Computed values

Crystal	Space group	System	Theory	Calculated band gap [eV]
tetragonal SrZrO3	I4/mcm	-	HSE06	5.16
Sn2SSe3	P3m1	-	HSE03	1.00
ordered Sn₀.₅Ge₀.₅	C2/m, no. 12	(010) plane strained biaxially by +4.5%	rSCAN	0.00
2H-copper aluminum oxide	P6₃/mmc, no. 194	-4.5% [0001] uniaxial strain, lateral dimensions fixed	HSE06	3.75
LaAgO3	Pm-3m	-	revPBE	0.00
GeC₇	P6̄m2, no. 187	-	PBE+D3	0.00
NaLiTa2S6	R3	-	HSE06@PBE	1.91
ZnZrO₃ (zinc zirconate)	R3c, no. 161	-	PBE	3.82